[PBEsol] PbFe2SnO6 (space group P4/mmm), at p = 1.5 GPa: density of electronic states g(E) within roughly 0.2 eV on either side of the Fermi level = 0.366 states/eV per atom, electron spin polarization in an energy window around EF = 5.68 %, maximum spin magnetic moment on a single atom = 2.589 μ_B